[r2SCAN+rVV10] O dangling bond (backed by one Al) with added H near the interface of amorphous Al2O3 on monolayer WSe2, 1.0 angstroms inside the Al2O3 (amorphous) from interface 2 (remark: one site in one model; shallow levels aren't counted; a lower structure may be missing): charge state of lowest formation energy for EF from Ev to Ec of monolayer WSe2 = 0.00 e